DFT results

At the BLYP level, AgBGe (P63/mmc) (remark: doubtful: it relaxed to a cell whose proportions differ from the given one's by over 8%) shows a density of states within about 0.2 eV of the Fermi level of 0.229 states/eV per atom.

At the GGA-PBEsol level, HfZrTi2N4 (Pmmm) (under biaxial strain of +1.6% in the (010) plane) shows a density of states within about 0.2 eV of the Fermi level of 0.407 states/eV per atom, an energy relative to the unstrained cell of 11.29 meV/atom and a mean in-plane stress, positive in tension of 9.822 GPa.

At the GGA-PBEsol level, CsCl-type RuSi shows a density of states within about 0.2 eV of the Fermi level of 0.116 states/eV per atom, a shear modulus (Hill average) of 120.5 GPa, a Young's modulus (Hill average) of 315.9 GPa, an elastic constant C11 of 539.9 GPa, an elastic constant C12 of 147.7 GPa and an elastic constant C44 of 86.02 GPa.

According to LDA, 3R β-In2Se3 (remark: doubtful) has a density of states within about 0.2 eV of the Fermi level of 0.127 states/eV per atom.

At the LDA level, VSnS2Se2 (P3m1) (+0.75% biaxial strain in the (0001) plane) shows a density of states within about 0.2 eV of the Fermi level of 0.308 states/eV per atom, a spin polarisation near the Fermi level of 74.79 % and a largest spin moment on one atom of 1.149 μB.

At the GGA-PBEsol level, Nb3Ge (Pm-3m) shows a density of states within about 0.2 eV of the Fermi level of 0.894 states/eV per atom.

At the optB88-vdW level, MnFeCoIn (F-43m) shows a density of states within about 0.2 eV of the Fermi level of 1.371 states/eV per atom, a mean Fermi velocity of 1.670 10⁵ m/s, a spin polarisation near the Fermi level of -31.10 % and a largest spin moment on one atom of 2.658 μB.

At the r2SCAN+SOC level, hcp Hf (P63/mmc) shows a density of states within about 0.2 eV of the Fermi level of 0.680 states/eV per atom and a mean Fermi velocity of 4.439 10⁵ m/s.

According to GGA-PBE, AgNiZn (P-62m) has a density of states within about 0.2 eV of the Fermi level of 0.427 states/eV per atom.

According to LDA (VWN), ordered EuCd0.5Zn0.5 (P4/mmm) (under 3 GPa) (remark: doubtful) has a density of states within about 0.2 eV of the Fermi level of 1.278 states/eV per atom and a spin polarisation near the Fermi level of 63.25 %.

According to LDA, MnCo2Ge (Fm-3m) (at 8 GPa) has a density of states within about 0.2 eV of the Fermi level of 0.397 states/eV per atom, a mean Fermi velocity of 4.240 10⁵ m/s, a spin polarisation near the Fermi level of 51.52 % and a largest spin moment on one atom of 2.832 μB. When MnCo2Ge (L21, Fm-3m) at ambient pressure is measured, the ordered moment is 3.6 μB (for Mn).

According to LDA (VWN), Zn2Ge2C3 (R3m) has a density of states within about 0.2 eV of the Fermi level of 0.160 states/eV per atom.

According to RPBE, FeCoPtNi (Pmmm) (-1.5% uniaxial strain along [010]) has a density of states within about 0.2 eV of the Fermi level of 0.669 states/eV per atom, a spin polarisation near the Fermi level of -42.04 % and a largest spin moment on one atom of 2.889 μB.

At the GGA-PBEsol level, antiperovskite Sc3InB (Pm-3m) shows a density of states within about 0.2 eV of the Fermi level of 1.081 states/eV per atom.

At the GGA-PBE level, Si2CGe (Cm) (under biaxial strain of -1% in the (010) plane) (remark: doubtful: the k-mesh, or the interpolation on it, may be too coarse) shows a density of states within about 0.2 eV of the Fermi level of 0.156 states/eV per atom.

At the vdW-DF-C09 level, WReS3Te (P3m1) (with the lattice vectors of VReS3Te) shows a density of states within about 0.2 eV of the Fermi level of 0.459 states/eV per atom and a largest spin moment on one atom of 0.000 μB.